When an In atom (bonded to 5 O; 2.51 Å from the defect) at interstitial H (charge +1; as a hydroxyl; nearest metals In at 2.5 Å, In at 2.7 Å, In at 2.8 Å, Zn at 2.8 Å and In at 2.9 Å) in a-InGaZnO (In:Ga:Zn = 2:1:2) is calculated with r²SCAN (remark: not checked against measurements; a learned potential made the glass; includes a lasting rearrangement of the glass; without the cell's charged background, about 0.2 eV higher per unit of positive charge; with the core hole its sign may differ), the initial-state In 1s core-level shift (CLS) from the mean In binding energy in the defect-free film is 0.06 eV and the initial-state ΔBE(In 1s) vs. the same atom without the defect is 0.24 eV.
When an In atom (bonded to 5 O; to 6 O without the defect; 3.01 Å from the defect) at an O vacancy holding one H (charge +1; as H on metal; the missing O was bonded to 1 In and 3 Zn; nearest metals Zn at 2.0 Å, Zn at 2.1 Å, Zn at 2.4 Å, In at 2.5 Å and In at 3.0 Å) in a-InGaZnO (In:Ga:Zn = 3:1:1) is calculated with r²SCAN (remark: not checked against measurements; a learned potential made the glass; without the cell's charged background, about 0.2 eV higher per unit of positive charge; with the core hole its sign may differ), the initial-state In 1s core-level shift (CLS) from the mean In binding energy in the defect-free film is 0.20 eV and the initial-state ΔBE(In 1s) vs. the same atom without the defect is -0.10 eV.
When an In atom (neighbours O at 2.09, 2.10, 2.15, 2.16, 2.19 and 2.58 Å; nearest metal Zn at 3.03 Å) in amorphous In-Ga-Zn oxide (In:Ga:Zn = 2:1:1) (defect-free, quenched sample 7) is calculated with r²SCAN (remark: not checked against measurements; a learned potential made the glass), the initial-state In 1s core-level shift (CLS) from the mean In binding energy in the defect-free film is -0.28 eV.
When an In atom (bonded to 5 O; to 6 O without the defect; 2.55 Å from the defect) at interstitial H (charge -1; as a hydroxyl; nearest metals In at 2.5 Å, Zn at 2.6 Å, In at 2.8 Å, Zn at 2.8 Å and Zn at 2.8 Å) in amorphous InGaZnO4 of low density (4.75 g/cm³) is calculated with r²SCAN (remark: not checked against measurements; a learned potential made the glass; metals trap two of the electrons, and in HSE06 such forms are almost never as stable as charge +1; includes a lasting rearrangement of the glass; without the cell's charged background, about 0.2 eV higher per unit of positive charge; with the core hole its sign may differ), the initial-state In 1s core-level shift (CLS) from the mean In binding energy in the defect-free film is 0.25 eV and the initial-state ΔBE(In 1s) vs. the same atom without the defect is 0.50 eV.
When an In atom (bonded to 5 O; 3.78 Å from the defect) at an O vacancy (charge +2; the missing O was bonded to 1 In and 3 Zn; nearest metals In at 1.6 Å, Zn at 2.5 Å, Zn at 2.5 Å, Zn at 2.7 Å and Ga at 3.0 Å) in amorphous In-Ga-Zn oxide (In:Ga:Zn = 1:1:4) is calculated with r²SCAN (remark: not checked against measurements; a learned potential made the glass; without the cell's charged background, about 0.2 eV higher per unit of positive charge; with the core hole its sign may differ), the initial-state In 1s core-level shift (CLS) from the mean In binding energy in the defect-free film is 0.44 eV and the initial-state ΔBE(In 1s) vs. the same atom without the defect is 0.17 eV.
We ran r²SCAN on an In atom (neighbours O at 2.11, 2.12, 2.13, 2.15 and 2.29 Å; nearest metal In at 3.18 Å) in a-InGaZnO (In:Ga:Zn = 5:1:3) (no defects, quench #4) (remark: not checked against measurements; a learned potential made the glass) and found that its initial-state In 1s core-level shift (CLS) from the mean In binding energy in the defect-free film is 0.41 eV.
When an In atom (bonded to 6 O; 3.72 Å from the defect) at interstitial H (charge +1; as a hydroxyl; nearest metals In at 2.6 Å, In at 2.6 Å, Ga at 2.8 Å, In at 2.8 Å and In at 3.2 Å) in a-InGaO (In:Ga = 3:1) is calculated with r²SCAN (remark: not checked against measurements; a learned potential made the glass; includes a lasting rearrangement of the glass; without the cell's charged background, about 0.2 eV higher per unit of positive charge; with the core hole its sign may differ), the initial-state In 1s core-level shift (CLS) from the mean In binding energy in the defect-free film is -0.01 eV and the initial-state ΔBE(In 1s) vs. the same atom without the defect is -0.13 eV.
We ran r²SCAN on an In atom (neighbours O at 2.07, 2.09, 2.14, 2.24 and 2.29 Å; nearest metal Zn at 3.02 Å) in a-InGaZnO (In:Ga:Zn = 1:3:2) (no defects, quench #5) (remark: not checked against measurements; a learned potential made the glass) and found that its initial-state In 1s core-level shift (CLS) from the mean In binding energy in the defect-free film is -0.23 eV.
When an In atom (bonded to 5 O and 1 H; to 6 O without the defect; 2.30 Å from the defect) at an O vacancy holding one H (charge +1; as H on metal; the missing O was bonded to 4 In; nearest metals In at 1.9 Å, In at 2.3 Å, In at 2.3 Å, In at 2.4 Å and In at 3.8 Å) in a-InGaZnO (In:Ga:Zn = 5:1:6) is calculated with r²SCAN (remark: not checked against measurements; a learned potential made the glass; without the cell's charged background, about 0.2 eV higher per unit of positive charge; with the core hole its sign may differ), the initial-state In 1s core-level shift (CLS) from the mean In binding energy in the defect-free film is 0.34 eV and the initial-state ΔBE(In 1s) vs. the same atom without the defect is 0.27 eV.
When an In atom (neighbours O at 2.09, 2.09, 2.10, 2.13 and 2.15 Å; nearest metal Ga at 3.20 Å; 2.33 Å from the defect) at an O vacancy (charge +2; the missing O was bonded to 3 In and 1 Ga; nearest metals Ga at 2.0 Å, In at 2.3 Å, In at 2.5 Å, In at 2.7 Å and In at 3.3 Å) in a-InGaO (In:Ga = 1:1) is calculated with r²SCAN (remark: not checked against measurements; a learned potential made the glass; without the cell's charged background, about 0.2 eV higher per unit of positive charge; with the core hole its sign may differ), the initial-state In 1s core-level shift (CLS) from the mean In binding energy in the defect-free film is -0.01 eV and the initial-state ΔBE(In 1s) vs. the same atom without the defect is 0.43 eV.
We ran r²SCAN on an In atom (neighbours O at 2.17, 2.23, 2.23, 2.25 and 2.29 Å; H at 1.86 Å; nearest metal In at 3.19 Å; 1.86 Å from the defect) at an O vacancy holding two H (charge 0; as two H on metals; the missing O was bonded to 4 In; nearest metals In at 2.1 Å, In at 2.2 Å, In at 2.6 Å, In at 2.6 Å and In at 3.5 Å) in a-InGaO (In:Ga = 2:1) (remark: not checked against measurements; a learned potential made the glass; with the core hole its sign may differ) and found that its initial-state In 1s core-level shift (CLS) from the mean In binding energy in the defect-free film is 0.40 eV and its initial-state ΔBE(In 1s) vs. the same atom without the defect is 0.33 eV.
We ran r²SCAN on an In atom (neighbours O at 2.15, 2.15, 2.16, 2.18, 2.20 and 2.25 Å; nearest metal Ga at 3.14 Å; 2.71 Å from the defect) at interstitial H (charge +1; as a hydroxyl; nearest metals Zn at 2.2 Å, Zn at 2.3 Å, In at 2.7 Å, In at 2.7 Å and In at 2.8 Å) in a-InGaZnO (In:Ga:Zn = 4:1:1) (remark: not checked against measurements; a learned potential made the glass; includes a lasting rearrangement of the glass; without the cell's charged background, about 0.2 eV higher per unit of positive charge; with the core hole its sign may differ) and found that its initial-state In 1s core-level shift (CLS) from the mean In binding energy in the defect-free film is 0.17 eV and its initial-state ΔBE(In 1s) vs. the same atom without the defect is 0.39 eV.
When an In atom (with a share of the trapped electrons; neighbours O at 2.09, 2.22, 2.28 and 2.34 Å; nearest metal In at 2.88 Å; 2.95 Å from the defect) at interstitial H (charge -1; as a hydroxyl; nearest metals Zn at 2.3 Å, Zn at 2.3 Å, Zn at 2.4 Å, Zn at 2.5 Å and Zn at 2.7 Å) in a-InZnO (In:Zn = 1:3) is calculated with r²SCAN (remark: not checked against measurements; a learned potential made the glass; it may ionize in a larger cell; metals trap two of the electrons, and in HSE06 such forms are almost never as stable as charge +1; includes a lasting rearrangement of the glass; without the cell's charged background, about 0.2 eV higher per unit of positive charge; with the core hole its sign may differ), the initial-state In 1s core-level shift (CLS) from the mean In binding energy in the defect-free film is 0.37 eV and the initial-state ΔBE(In 1s) vs. the same atom without the defect is 0.38 eV.
We ran r²SCAN on an In atom (bonded to 5 O; to 6 O without the defect; 2.61 Å from the defect) at interstitial H (charge +1; as a hydroxyl; nearest metals In at 2.5 Å, In at 2.6 Å, In at 2.6 Å, In at 2.9 Å and In at 3.1 Å) in a-InGaZnO (In:Ga:Zn = 10:1:1) (remark: not checked against measurements; a learned potential made the glass; without the cell's charged background, about 0.2 eV higher per unit of positive charge; with the core hole its sign may differ) and found that its initial-state In 1s core-level shift (CLS) from the mean In binding energy in the defect-free film is 0.15 eV and its initial-state ΔBE(In 1s) vs. the same atom without the defect is 0.16 eV.
We ran r²SCAN on an In atom (bonded to 5 O; to 6 O without the defect; 2.22 Å from the defect) at an O vacancy (charge +2; the missing O was bonded to 4 In; nearest metals In at 2.1 Å, In at 2.2 Å, In at 2.4 Å, In at 2.8 Å and In at 3.6 Å) in a-InZnO (In:Zn = 5:1) (remark: not checked against measurements; a learned potential made the glass; without the cell's charged background, about 0.2 eV higher per unit of positive charge; with the core hole its sign may differ) and found that its initial-state In 1s core-level shift (CLS) from the mean In binding energy in the defect-free film is 0.16 eV and its initial-state ΔBE(In 1s) vs. the same atom without the defect is 0.34 eV.
We ran r²SCAN on an In atom (neighbours O at 2.11, 2.13, 2.16 and 2.22 Å; H at 1.83 Å; nearest metal In at 3.19 Å; 1.83 Å from the defect) at interstitial H (charge -1; as H on metal; nearest metals In at 1.8 Å, In at 2.2 Å, In at 2.8 Å, In at 3.4 Å and In at 3.5 Å) in In2O3 (amorphous) (remark: not checked against measurements; a learned potential made the glass; usually not the lowest form at this charge; without the cell's charged background, about 0.2 eV higher per unit of positive charge; with the core hole its sign may differ) and found that its initial-state In 1s core-level shift (CLS) from the mean In binding energy in the defect-free film is 0.10 eV and its initial-state ΔBE(In 1s) vs. the same atom without the defect is -0.06 eV.